First-principles data

Task: estimate the r²SCAN+rVV10 result for monoclinic VTaTi₃O₁₁ in P2₁/m.
Answer: E_f -3.08 eV per atom

Task: estimate the r2SCAN result for hexagonal RhEr₂Si₃ in P6₃/mmc.
Answer: E_f -0.99 eV per atom

Q: What does r²SCAN+rVV10 give for monoclinic MgYNd₂O₅Cl in P2₁/c?
A: The E_f is -3.48 eV per atom.

Q: What does r2SCAN give for rhombohedral SnHfO₃ in R-3?
A: The E_f is -2.75 eV per atom.

Q: What does r²SCAN+U give for KNaBaCu4O8 in Fmm2?
A: The E_f is -1.25 eV per atom.

Q: What does r2SCAN give for cubic Zn₂Ag₄Br₇Cl in P-43m?
A: The E_f is -0.72 eV per atom.

Q: What does r2SCAN give for trigonal Ni₄AsTe₇ in P3m1?
A: The E_f is -0.21 eV per atom.

Q: What does r²SCAN+rVV10 give for monoclinic IrRh₂S₄ in C2/m?
A: The E_f is -0.59 eV per atom.